Calculated properties

Compound & Symmetry & Case & Method & Remark & Substitution energy [eV] \\
\hline
trigonal In$_{2}$BAs$_{3}$ & P3m1, trigonal & Ga substitutional on In (Ga$_{\mathrm{In}}$) (site 4 of 4), 1/16 substitution & PBEsol & - & -0.52 \\
hexagonal AlRuZr$_{4}$C$_{2}$ & P$\bar{6}$m2, hexagonal & N substitutional on C (N$_{\mathrm{C}}$), 1/8 substitution & HSE06 & doubtful: the cells may differ in a second way, such as a distortion that only some of them made, so their differences needn't come from the stated change & -1.95 \\
MgAlB4 & P6/mmm & Sn substituting for Al, 1 in 4 & HSE06 & doubtful: it includes the strain energy of another functional's geometry & 3.78 \\
K2TiSnO6 & P4mm & In substituting for Sn, 1 in 4 & PET-OMat-S (machine-learned potential) & - & 2.12 \\
hexagonal CoTiSi & P$\bar{6}$2m, hexagonal & Li substitutional on Co (Li$_{\mathrm{Co}}$), 1/9 substitution & TM & doubtful: it includes the strain energy of another functional's geometry & 1.35 \\
rhombohedral VTi$_{3}$HfN$_{5}$ & R3m, rhombohedral & Fe substitutional on vanadium (Fe$_{\mathrm{V}}$), 1/4 substitution & PBEsol & doubtful: two programs disagree under PBEsol & 2.46 \\
trigonal PtHf$_{6}$Ge$_{2}$ & P31m, trigonal & Ag substitutional on Pt (Ag$_{\mathrm{Pt}}$), 1/6 substitution & MACE-MPA-0 (machine-learned potential) & - & 3.03 \\
MgCu2SnTe4 & I-42m & Nb substituting for Sn, 1 in 4 & MACE-MPA-0+D3(BJ) (machine-learned potential) & - & 0.80 \\